Cu$_{2}$S (Pn-3m, #224) | DFT (PBE) | crystallographic density D$_{x}$ 4.333 g cm⁻³ | mean nearest-neighbor separation 2.147 Å | a 4.959 Å | ⟨d⟩ from the Cu site to its 2 NNs 2.147 Å; vs measured: Cu2S (chalcocite, monoclinic, P21/c): density 5.6 g/cm³